Calculated properties

formula	space group	method	remark	calculated VBM–CBM gap [eV]
monoclinic In$_4$SbP$_3$	Cm	r2SCAN meta-GGA	doubtful: the gap is so narrow that the bands may be crossed or inverted	0.14